{"formula": "the aqueous reaction H2O2 + Si(OH)(PH2)(SiH3)2 → H2O + Si(OH)(PH2)(SiH3)(OSiH3)", "case": "undissociated molecules at 1 mol/L in pure water, no explicit solvent", "xc": "DLPNO-CCSD(T)/CBS//B3LYP-D4 plus ωB97M-V/SMD solvation", "remark": "checked against only a few measurements", "reaction free energy at 25 °C [kJ/mol]": -534.0}
{"formula": "amorphous Al2O3 with 7.2 OH per nm²", "case": "reaction SiMe2(C2H4CF3)(NMe2) → SiMe2(C2H4CF3)* + NMe2* (SiMe2(C2H4CF3)(NMe2) = (dimethylamino)dimethyl(3,3,3-trifluoropropyl)silane), 1.11 nm² cell", "xc": "r²SCAN+rVV10", "remark": "not checked against measurements; one patch of a glass that a learned potential made; other bonds change too; the slab has a lower form", "adsorbed-product state energy with respect to the isolated reactants [eV]": 0.00}
{"formula": "gas-phase reaction Al(iPr-amd)(CH3)2 → Al(CH3CH(CH3)NC(CH2)NCH(CH3)CH3)(CH3) + CH4", "case": "iPr-amd: N,N'-diisopropylacetamidinate", "xc": "RPBE//PBE0-D3(BJ)", "remark": "the same calculation in ωB97M-V missed its lab check on main-group barriers", "ΔH‡(298 K), single step [kJ/mol]": 247.0}
{"formula": "gas-phase reaction SiMe3(NEt2) + HF → SiMe2F(NEt2) + CH4", "xc": "ωB97M(2)//PBE0-D3(BJ)", "enthalpy of reaction at 298 K [kJ/mol]": -163.2}
{"formula": "zinc-blende aluminium arsenide", "case": "Sb_Al defect", "xc": "r²SCAN with HSE06 band edges", "remark": "such peaks were too low in GaN", "vertical emission energy for radiative electron capture by the +2 state [eV]": 0.95}
{"formula": "4H-SiC", "sg": "P63mc", "case": "Sn on Si's site next to a vacancy of Si, in the lowest form on its migration path", "xc": "HSE06", "remark": "a rival form or path lies close; the supercell may bias an open shell's anisotropy; not checked against measurements", "minimum principal component of the elastic dipole tensor for q = 0 (positive = expansive) [eV]": -17.7, "intermediate eigenvalue of the elastic dipole tensor in charge state 0 (positive for lattice expansion) [eV]": 0.9, "largest principal value of the elastic dipole tensor in charge state 0 (positive for lattice expansion) [eV]": 12.1}
{"formula": "glassy GaF3", "case": "reaction Ga(acac)2* + F* + Sn(acac)2(g) → Ga(acac)3* + SnF(acac)(g) at a top Ga atom (originally bonded to 5 F), 1.39 nm² cell", "xc": "rev-vdW-DF2//r²SCAN+rVV10", "remark": "not checked against measurements; a state may be metastable; crowded by its periodic images; one site of one small amorphous model", "reaction energy ΔE for taking up the ligand [eV]": -0.07}
{"formula": "gas-phase dissociative ionization e⁻ + Sn(tBu)(NMe2) → Sn(tBu)⁺ + NMe2 + 2 e⁻", "xc": "r²SCAN-D4//ωB97X-D3(BJ)", "remark": "not checked against measurements", "thermochemical onset at 0 K [eV]": 9.05}
{"formula": "SrTiO3 glass", "case": "reaction Ti-O + H2O → Ti-OH + H-O of one molecule with one Ti-O bond, at one 1.83 Å bond picked as typical, with the attacked Ti bonded to 5 O, and the leaving O to 2 Ti and 2 Sr at angles of 90°, 94° and 129° to the bond, before the molecule comes", "xc": "r²SCAN+rVV10", "remark": "a learned potential made the glass", "Bader charge on the attacked Ti atom [e]": 2.18, "QTAIM charge of the leaving O atom [e]": -1.27}
{"formula": "ZnInGaO4", "sg": "R3m", "case": "Ir on Ga's site", "xc": "r2SCAN", "QTAIM charge of the Ir atom with the defect in the +3 charge state [e]": 2.08, "QTAIM charge of the Ir atom with the defect in the +2 charge state [e]": 1.92, "QTAIM charge of the Ir atom with the defect in the +1 charge state [e]": 1.69, "QTAIM charge of the Ir atom with the defect in the 0 charge state [e]": 1.36, "QTAIM charge of the Ir atom with the defect in the -1 charge state [e]": 0.95}
{"formula": "amorphous In-Ga-Zn-O (In:Ga:Zn = 3:1:2)", "case": "In atom (bonded to 5 O; 2.83 Å from the defect) at interstitial H (charge -1; as H on metal; nearest metals Zn at 1.8 Å, In at 1.9 Å, In at 2.8 Å, Zn at 3.1 Å and Ga at 3.3 Å)", "xc": "r2SCAN", "remark": "not checked against measurements; a learned potential made the glass; usually not the lowest form at this charge; without the cell's charged background, about 0.2 eV higher per unit of positive charge; with the core hole its sign may differ", "In 1s binding energy shift in the initial-state approximation, relative to the In mean in the pristine film [eV]": -0.09, "initial-state chemical shift of the In 1s XPS binding energy from the same atom's defect-free value [eV]": -0.09}
{"formula": "the aqueous cleavage of the Si-N bond of Si(OH)3-NHSiH3 (a cluster model of silicon nitride) by F⁻", "case": "1 further explicit water, etchant at 1 mol/L, associative path", "xc": "LC-ωPBE-D3(BJ)/SMD//B3LYP-D4", "remark": "this method missed its lab check; with so few waters the separated reactants lie too high, so the etchant seems too reactive; ωB97M-V's Si-N barriers are far below those from measured etch rates", "Gibbs free energy barrier at 25 °C (largest rise from the reactants or any preceding minimum) [kJ/mol]": 50.0, "log10 of the reaction rate per bond in 1/s from the Eyring equation at 25 °C with 1 M etchant": 4.0}
{"formula": "amorphous In-Ga oxide (In:Ga = 2:1)", "case": "O atom (bonded to 4 In at 2.12 to 2.25 Å), defect-free, quenched sample 2", "xc": "LAK on r²SCAN geometries", "remark": "such values missed their lab check; a learned potential made the glass; the sign means little, as η is near 1", "¹⁷O quadrupolar coupling constant C_Q [MHz]": 1.91}
{"formula": "the reaction Ni(CH2CHCH2)(Cp)* → Ni(cyclo[CCHCHCHCH])(CH2CHCH2)* + H* on Al/Ni-terminated NiAl(110) precovered with 12.8 Al per nm²", "case": "0.94 nm² cell", "xc": "optB88-vdW//rev-vdW-DF2", "remark": "this method puts whole depositions too far uphill; the surface itself rearranges; an adsorbed state may be short-lived", "reaction energy for separately adsorbed reactants and products [eV]": -1.24}
{"formula": "gaseous PtBr2(CO)", "case": "name: dibromo(carbonyl)platinum", "xc": "ωB97X-D3(BJ)", "net Hirshfeld charge on the Pt atom [e]": 0.37, "net charge on each Br atom from Hirshfeld population analysis [e]": -0.23, "CO ligand charge (Hirshfeld) [e]": 0.10}
{"formula": "quartz (silicon dioxide)", "sg": "No. 154", "case": "N_i defect, charge 0, spin 1/2, about C1 symmetry", "xc": "DD-PBE0 on HSE06 geometries", "total net spin on nitrogen atoms [electrons]": 0.35, "total net spin on oxygen atoms [electrons]": 0.64, "total net spin on silicon atoms [electrons]": 0.02}
{"formula": "Al-terminated Al3Ti(110) with one Ti atom 4.0 Å below the surface replaced by Ge", "case": "Ge relaxes off the site", "xc": "BEEF-vdW on rescaled rev-vdW-DF2 geometries", "remark": "the same calculation in rev-vdW-DF2 missed its lab check on pure metals", "Ge_Ti defect formation energy with chemical potentials from solid Ge and solid Ti [eV]": 2.14}
{"formula": "gas-phase dissociative electron attachment e⁻ + RhMeCl2 → RhCl2 + CH3⁻", "xc": "CCSD(T)//ωB97X-D3(BJ)", "remark": "not checked against measurements; a ground state's spin is unsure", "thermochemical onset at 0 K [eV]": 2.00}
{"formula": "phosphosilicate glass with one P to eight Si (modelled as Si32P4O74)", "case": "one He atom, at one cell's lowest site, centred 3.04 Å from the nearest atom of the undisturbed glass, closest contact He to O 3.05 Å", "xc": "rev-vdW-DF2 on r²SCAN+rVV10 geometries", "remark": "not checked against measurements; the glass is a bond-switching model", "E_sol (vs. free gas, < 0 if bound) [eV]": -0.06}
{"formula": "amorphous SiOCN with 11 at.% H (Si40O40N18C10H14 model)", "case": "one H2O molecule", "xc": "r²SCAN+rVV10", "remark": "not checked against measurements; the glass is a bond-switching model; for the intact gas, which may also react with the glass", "solution energy at the most stable site (relative to the free gas, negative if bound, median of 5 cells) [eV]": -0.74, "ZPE-corrected solution energy at the most stable site (relative to the free gas, negative if bound, median of 5 cells) [eV]": -0.65}
{"formula": "neutral Li atom interacting with a neutral Al atom in vacuum", "case": "lowest electronic state found, relative to the separate atoms", "xc": "scalar-relativistic r²SCAN", "remark": "not checked against measurements", "interaction energy ΔE_int at 1.2 Å [eV]": 8.252, "interaction energy ΔE_int at 1.3 Å [eV]": 6.080, "interaction energy ΔE_int at 1.4 Å [eV]": 4.443, "interaction energy ΔE_int at 1.5 Å [eV]": 3.180, "interaction energy ΔE_int at 1.6 Å [eV]": 2.201, "interaction energy ΔE_int at 1.8 Å [eV]": 0.882}
{"formula": "O-transfer step from adsorbed CCCHO to the Mo(111) surface, CCCHO* → CHCC* + O*", "xc": "rev-vdW-DF2", "length of the breaking C-O bond in the transition state [Å]": 1.96, "magnitude of the imaginary frequency at the transition state in the rigid-slab approximation [1/cm]": 422, "Bader charge on the adsorbate in the transition state (net) [e]": -2.48, "zero-point energy contribution to the forward activation barrier [eV]": -0.06}
{"formula": "m-hafnium dioxide", "case": "Ru_Hf defect", "xc": "r²SCAN with HSE06 band edges", "remark": "not converged with the cell's size; less sure for a partly filled d or f shell; a charge may not be stable; the carriers may be the host's own; the host's gap may be too narrow", "(3+/2+) thermodynamic transition level above the valence band edge [eV]": 0.19, "(3+/2+) thermodynamic transition level below the conduction band edge [eV]": 5.50}
{"formula": "amorphous In-Ga-Zn-O (In:Ga:Zn = 2:1:3)", "case": "O atom (bonded to 2 In and 1 Ga; 2.88 Å from the defect) at an O vacancy holding one H (charge -1; as H on metal; the missing O was bonded to 2 In, 1 Ga and 1 Zn; nearest metals In at 2.1 Å, Zn at 2.1 Å, Ga at 2.1 Å, In at 2.2 Å and Zn at 3.3 Å)", "xc": "r2SCAN", "remark": "not checked against measurements; a learned potential made the glass; metals trap two of the electrons, and in HSE06 such forms are almost never as stable as charge +1; includes a lasting rearrangement of the glass; without the cell's charged background, about 0.2 eV higher per unit of positive charge; with the core hole its sign may differ", "O 1s binding energy shift in the initial-state approximation, relative to the O mean in the pristine film [eV]": -0.21, "initial-state chemical shift of the O 1s XPS binding energy from the same atom's defect-free value [eV]": 0.16}
{"formula": "solid ZnF2", "sg": "P42/mnm", "case": "etch reaction ZnF2(s) + H(Me2amd)(g) → ZnF(Me2amd)(g) + HF(g) (Me2amd = N,N'-dimethylacetamidinate)", "xc": "r²SCAN+rVV10", "overall reaction energy per atom removed [eV]": 2.71}
{"formula": "hexagonal ruthenium metal", "sg": "No. 194", "case": "P trapped at a vacancy, P next to 12 Ru", "xc": "r2SCAN", "q_Bader(P) [e]": -0.34, "Bader atomic volume of phosphorus [Å^3]": 13.6}
{"formula": "zinc-blende cadmium(II) sulfide", "case": "Cu_Cd defect", "xc": "r2SCAN", "number of unpaired electrons in the 0 charge state": 1, "number of unpaired electrons in the -1 charge state": 0.0}
{"formula": "interstitial hydrogen near the interface of a HfO2/SiO2 stack on Si0.75Ge0.25(001) strained to the Si lattice", "case": "0.5 Å into the Si0.75Ge0.25 from interface 4, the lower (001) face of Si0.75Ge0.25 against SiO2, bonded to 1 Si at charge +1, bonded to 1 Si at charge -1", "xc": "HSE06", "remark": "one site in one model; this method missed its lab check", "(+1/-1) charge transition level above the VBM of Si0.75Ge0.25 [eV]": 0.44, "conduction band minimum of Si0.75Ge0.25 minus the (+1/-1) charge transition level [eV]": 0.47, "E(+1/-1) − E_V, with E_V of amorphous HfO2 [eV]": 3.95, "E_c − E(+1/-1), amorphous HfO2 [eV]": 1.61, "E(+1/-1) − E_V, with E_V of amorphous SiO2 [eV]": 4.52, "E_c − E(+1/-1), amorphous SiO2 [eV]": 2.96}
{"formula": "GaN(0001) with H2O adsorbed on a quarter of the first-layer Ga atoms and OH on all the others", "case": "surface N atom (bonded to 4 Ga; 2.5 Å below the surface's top heavy atom; one of 12 alike)", "xc": "HSE06 ΔSCF on r²SCAN+rVV10 geometries", "remark": "its lab check passed, but had no case like this; the slab has an unscreened polarization field; the surface is metastable, as it has a lower form", "N 1s XPS binding energy on the vacuum scale with single-line experimental calibration [eV]": 402.39}
{"formula": "SiO2 on relaxed Si0.75Ge0.25(001)", "case": "Si atom (bonded to 4 O at 1.61 to 1.64 Å; 1.4 Å into the amorphous SiO2 from the interface) in a stack", "xc": "r²SCAN ΔSCF on HSE06 geometries", "remark": "atoms' shifts narrowly missed their lab check; one small model of the interface; the alloy is an ordered stand-in; the frozen core made Si's shifts 12% too large in test molecules; includes this model's interface dipole", "Si 2p core-level shift with respect to the mean binding energy in the Si0.75Ge0.25 interior [eV]": 3.54}
{"formula": "amorphous InZnO_x (In/Zn = 5/1)", "case": "O atom (bonded to 4 In; 2.99 Å from the defect) at interstitial H (charge +1; as a hydroxyl; nearest metals In at 2.5 Å, In at 2.6 Å, In at 2.7 Å, In at 2.9 Å and In at 3.0 Å)", "xc": "r2SCAN", "remark": "not checked against measurements; a learned potential made the glass; without the cell's charged background, about 0.2 eV higher per unit of positive charge; with the core hole its sign may differ", "O 1s binding energy shift in the initial-state approximation, relative to the O mean in the pristine film [eV]": 0.46, "initial-state chemical shift of the O 1s XPS binding energy from the same atom's defect-free value [eV]": 0.02}
{"formula": "Sc-doped, O-deficient tetragonal Hf0.5Zr0.5O2 (P42/nmc) with Sc on 12.5% of cation sites and compensating vacancies on 3.12% of O sites", "case": "clamped to the polar phase's (001) plane at -2% biaxial strain, in its own lowest orientation, one quasi-random Hf14Zr14Sc4O62 cell", "xc": "LDA", "remark": "not checked against measurements", "smallest pseudocubic lattice constant [Å]": 4.906, "intermediate pseudocubic lattice constant [Å]": 5.039, "longest edge of the pseudocubic cell [Å]": 5.082}